Calculated properties

rev-vdW-DF2 predicts that triclinic Sr2Te3Se in P1 (remark: doubtful: it includes the strain energy of another functional's geometry) has an energy of mixing from SrSe2 and SrTe2 in the C2/c structure of -1.428 meV/atom.

DFT-LDA predicts that monoclinic SrTeSe in Cc (remark: doubtful: it includes the strain energy of another functional's geometry) has an energy of mixing from SrSe2 and SrTe2 in the C2/c structure of 18.30 meV/atom.